[ωB97M-V/SMD//B3LYP-D4] intermediate in the aqueous cleavage of the Si-O bond of Si(NHSiH3)(OSiH3)(OH)-OSiH3 (a cluster model of silicon oxynitride) by F⁻, 3 further explicit waters, etchant at 1 mol/L, associative path; at this point: adduct: Si-O WBO (bond to leaving group) = 0.51, IAO net charge q(Si) of the central atom = 1.85 e, IAO charge on the leaving O = -1.02 e, WBI(Si–F, new bond) = 0.47
[ωB97M-V/SMD//B3LYP-D4] third transition state in the aqueous cleavage of the Si-O bond of Si(OH)F2-OH by HF with H3O⁺, 3 further explicit waters, etchant at 1 mol/L, its parts already together, associative path; at this point: Si-O breaks: Si-O WBO (bond to leaving group) = 0.17, IAO net charge q(Si) of the central atom = 2.08 e, IAO charge on the leaving O = -0.74 e
[ωB97M-V/SMD//B3LYP-D4] third transition state in the aqueous cleavage of the Si-O bond of Si(OSiH3)(OH)F-OSiH3 (a cluster model of SiO2) by water, 3 further explicit waters, in pure water, associative path; at this point: Si-O breaks: Si-O WBO (bond to leaving group) = 0.20, IAO net charge q(Si) of the central atom = 1.95 e, IAO charge on the leaving O = -0.86 e
[ωB97M-V/SMD//B3LYP-D4] third transition state in the aqueous cleavage of the Si-O bond of Si(CH=CH2)(OH)2-OSiH3 (a cluster model of a low-k film or a silane's monolayer) by HF, 3 further explicit waters, etchant at 1 mol/L, associative path; at this point: Si-O breaks: Si-O WBO (bond to leaving group) = 0.23, IAO net charge q(Si) of the central atom = 1.83 e, IAO charge on the leaving O = -0.87 e
[ωB97M-V/SMD//B3LYP-D4] the second intermediate in the aqueous cleavage of the Si-O bond of SiF3-OSi(OH)3 (a cluster model of SiO2) by OH⁻, 3 further explicit waters, etchant at 1 mol/L, associative path; at this point: adduct: Si-O WBO (bond to leaving group) = 0.56, IAO net charge q(Si) of the central atom = 1.94 e, IAO charge on the leaving O = -1.05 e
[ωB97M-V/SMD//B3LYP-D4] transition state 2 of the aqueous-phase Si(OSiH₃)(OH)₂-OSiH₃ + HF reaction (Si–O scission, cluster model of SiO₂), 6 further explicit waters, etchant at 1 mol/L, associative path; at this point: 2 H transfers: Si-O WBO (bond to leaving group) = 0.43, IAO net charge q(Si) of the central atom = 1.91 e, IAO charge on the leaving O = -0.92 e
[ωB97M-V/SMD//B3LYP-D4] first transition state for Si-O bond breaking in aqueous etching of SiO₂ (cluster model Si(OH)F₂-OSiH₃, H2O attack assisted by H₂SO₄), 3 further explicit waters, etchant at 1 mol/L, its parts already together, associative path; at this point: Si-O forms: Si-O WBO (bond to leaving group) = 0.69, IAO net charge q(Si) of the central atom = 2.01 e, IAO charge on the leaving O = -1.01 e, forming-bond Si–O Wiberg index = 0.23
[ωB97M-V/SMD//B3LYP-D4] the first intermediate in the aqueous cleavage of the Si-O bond of SiH2(OSiH3)-OSiH3 (a cluster model of hydrogen silsesquioxane) by HF with H3O⁺, 3 further explicit waters, etchant at 1 mol/L, its parts already together, associative path; at this point: adduct: Si-O WBO (bond to leaving group) = 0.49, IAO net charge q(Si) of the central atom = 1.35 e, IAO charge on the leaving O = -0.96 e, WBI(Si–F, new bond) = 0.39
[ωB97M-V/SMD//B3LYP-D4] second TS in the Si-O bond-breaking reaction of the SiO₂ model cluster Si(OSiH₃)₃-OSiH₃ with HF₂⁻(aq), 3 further explicit waters, etchant at 1 mol/L, associative path; at this point: H transfer (remark: the vibrations don't confirm a saddle): Si-O WBO (bond to leaving group) = 0.43, IAO net charge q(Si) of the central atom = 1.90 e, IAO charge on the leaving O = -0.90 e
[ωB97M-V/SMD//B3LYP-D4] second transition state in the aqueous cleavage of the Si-O bond of SiH3-OH by HF, 3 further explicit waters, etchant at 1 mol/L, associative path; at this point: 2 H transfers: Si-O WBO (bond to leaving group) = 0.45, IAO net charge q(Si) of the central atom = 1.07 e, IAO charge on the leaving O = -0.85 e
[ωB97M-V/SMD//B3LYP-D4] second intermediate in the aqueous cleavage of the Si-O bond of Si(OSiH3)3-OSiH3 (a cluster model of SiO2) by HF with H3O⁺, 3 further explicit waters, etchant at 1 mol/L, its parts already together, associative path; at this point: adduct: Si-O WBO (bond to leaving group) = 0.33, IAO net charge q(Si) of the central atom = 1.92 e, IAO charge on the leaving O = -0.83 e, WBI(Si–F, new bond) = 0.52
[ωB97M-V/SMD//B3LYP-D4] first transition state for Si-O bond breaking in aqueous etching of SiO₂ (cluster model Si(OH)₂F-OSi(OH)₃, H2O attack assisted by H₂SO₄), 3 further explicit waters, etchant at 1 mol/L, its parts already together, associative path; at this point: Si-O forms: Si-O WBO (bond to leaving group) = 0.71, IAO net charge q(Si) of the central atom = 1.98 e, IAO charge on the leaving O = -1.02 e, forming-bond Si–O Wiberg index = 0.20